First-principles data

HSE gives LaRuSi₂ in Cmcm, no. 63 a calculated energy gap of 0.0 eV.